| Formula | Space group | Method | Average distance from Cs to its 14 nearest neighbors [Å] | Average distance from K to its 14 nearest neighbors [Å] |
|---|---|---|---|---|
| Cs2H6KN3 | Cm | HSE | 3.282 | 3.049 |